DFT results

orthorhombic MnScGaS4 [Imma, no. 74], temperature: 300
functional: Boltzmann equation in r2SCAN
mean width of the phonons, as a share of their frequency, at 300 K by the Boltzmann equation in r2SCAN: 2.20 %
share of the lattice thermal conductivity that is tunnelling between modes at 300 K by the Boltzmann equation in r2SCAN: 5.00 %

orthorhombic magnesium orthovanadate (Mg3V2O8) [Cmce, no. 64]
functional: Boltzmann equation in r2SCAN
share of the lattice thermal conductivity that is tunnelling between modes at 600 K by the Boltzmann equation in r2SCAN: 17.97 %
ratio of the best direction's lattice thermal conductivity to the worst's at 600 K by the Boltzmann equation in r2SCAN: 1.21
lattice thermal conductivity in its worst direction at 600 K by the Boltzmann equation in r2SCAN: 4.33 W/(m K)
mean width of the phonons, as a share of their frequency, at 600 K by the Boltzmann equation in r2SCAN: 3.32 %
mean lattice thermal conductivity in r2SCAN at 600 K: 4.76 W/(m K)

monoclinic Ag2HfTe3 [C2/m, no. 12]
functional: DFT-r2SCAN
volume: 28.4 Å³/atom

monoclinic Zn2Si2AsP3 [C2, no. 5]
functional: DFT-r2SCAN
density: 3.77 g/cm³
energy above competing phases: 4 meV/atom
cohesive energy: 3.53 eV/atom